Q: What does DFT (r2SCAN) give for orthorhombic CuY2Se (space group Cmcm)?
A: The crystal density is 5.78 g/cc, the ΔE vs. competing phases is 13 meV/atom, the cohesive energy per atom is 4.81 eV atom⁻¹ and the DOS at the Fermi level is 0.52 per eV per atom.